First-principles data

Q: What does DFT-PBEsol give for PdH [Fm-3m] (r2SCAN structure) (remark: the lattice has imaginary phonons at 295 K in one or more functionals)?
A: The ⟨v<sub>F</sub>⟩ is 7.92 ×10⁵ m/s.

Q: What does PBE0-D3(BJ)/SMD//B3LYP-D4 give for the Si–N scission of a water-solvated silicon nitride cluster (Si(NH<sub>2</sub>)<sub>2</sub>F-NHSiH<sub>3</sub>) by HF in combination with the H<sub>3</sub>O⁺ cation (3 additional explicit water molecules, 1 M preassociated etchant, associative pathway) (remark: this method missed its lab check; probably overstates the barrier, as another protonated group would leave first; ωB97M-V's Si-N barriers are far below those from measured etch rates)?
A: The ΔG‡ at 25 °C (maximum rise in G from the reactants or any prior minimum) is 30.0 kJ mol⁻¹ and the per-bond log10 TST rate (rate in s⁻¹) for 1 M preassociated etchant at T = 25 °C is 7.5.

Task: estimate the rev-vdW-DF2 result for CH<sub>3</sub>CC* → CH<sub>2</sub>CC* + H* on the N-terminated ε-TaN(10-11) surface (remark: not checked against measurements).
Answer: ΔE of reaction with adsorbates at infinite separation -0.78 eV

Task: estimate the transition-state theory with Eckart tunneling on r²SCAN-D4//ωB97X-D3(BJ) result for the gas-phase reaction Si(OCH3)3(CH2CH2CH3) + cyclo[OSiH2OSiH2OSiH2] → Si(OCH3)2(CH2CH2CH3)(OSiH2OSiH2OSiH2OCH3) (second reactant: a molecular model of a siloxane ring of three Si; surface modeled: silica) (remark: not checked against measurements; a lower saddle may exist).
Answer: base-10 logarithm of the limiting high-pressure rate constant k<sub>∞</sub> in cm³ molecule⁻¹ s⁻¹ at 100 °C -23.4, base-10 logarithm of the limiting high-pressure rate constant k<sub>∞</sub> in cm³ molecule⁻¹ s⁻¹ at 200 °C -22.0, base-10 logarithm of the limiting high-pressure rate constant k<sub>∞</sub> in cm³ molecule⁻¹ s⁻¹ at 300 °C -21.1 and base-10 logarithm of the limiting high-pressure rate constant k<sub>∞</sub> in cm³ molecule⁻¹ s⁻¹ at 400 °C -20.4

Q: What does r²SCAN+rVV10 give for a slab model of the orthorhombic Pca21 Hf<sub>0.5</sub>Zr<sub>0.5</sub>O<sub>2</sub> (001) surface (free-standing, 4 cation layers) (polar c axis, alternating Hf/Zr planes, 1 × (F⁻ added to the positive face, O → F on the negative face) per 26 Å² surface cell) (remark: not checked against measurements)?
A: The mean bond length of F bound to 1 cation (at the polarization's positive face) is 2.06 Å, the mean Bader charge of F bound to 1 cation (at the polarization's positive face) is -0.78 e, the ⟨M–O⟩ bond length of 2-coordinated O at the positive polar (P⁺) termination is 1.98 Å, the mean Bader partial charge on oxygen atoms bridging 2 cations at the face toward which the polarization points is -1.27 e, the ⟨M–O⟩ bond length of 4-coordinated O at the positive polar (P⁺) termination is 2.18 Å and the mean Bader partial charge on oxygen atoms bridging 4 cations at the face toward which the polarization points is -1.35 e.

Q: What does PBEsol on rescaled r²SCAN geometries give for a suspended (10-10)-oriented film, 0.84 nm in thickness, of hexagonal MoP [P-6m2] (P-terminated upper face, dissimilar lower face, 6 atomic layers, I ∥ [0001] at 300 K) (remark: not checked against measurements)?
A: The ballistic conductance divided by width (G<sub>b</sub>/W) is 8.67 G₀/nm, the area-normalized ballistic conductance is 0.805 ×10¹⁵ S/m², the bulk-normalized ballistic conductance per area is 1.06 and the conductivity ratio σ/σ<sub>bulk</sub> assuming equal, constant relaxation times is 0.565.

Task: estimate the HSE06 on r²SCAN geometries result for an O atom (bonded to 1 In, 1 Ga and 1 Zn; to 1 In, 1 Ga and 2 Zn without the defect; 2.71 Å from the defect) at an O vacancy (charge +2; the missing O was bonded to 3 In and 1 Ga; nearest metals In at 2.0 Å, In at 2.2 Å, Ga at 2.8 Å, In at 2.8 Å and In at 3.5 Å) in melt-quenched amorphous InGaZnO<sub>4</sub> (quench rate 270 K/ps) (remark: such values missed their lab check; a learned potential made the glass; the structure isn't a minimum in HSE06; includes a lasting rearrangement of the glass).
Answer: ¹⁷O quadrupolar coupling constant C_Q 3.49 MHz

Q: What does optB88-vdW//r²SCAN+rVV10 give for the reaction Mo(C6H6)2 → Mo(C6H6)* + C6H6 on non-crystalline SiO<sub>2</sub> with 4.1 surface OH groups per square nanometer (slab cell with a surface area of 1.45 nm²) (remark: not checked against measurements; a structure isn't fully relaxed; one patch of a glass that a learned potential made; the slab has a lower form)?
A: The net reaction energy with reactants and products at infinite separation is 2.01 eV.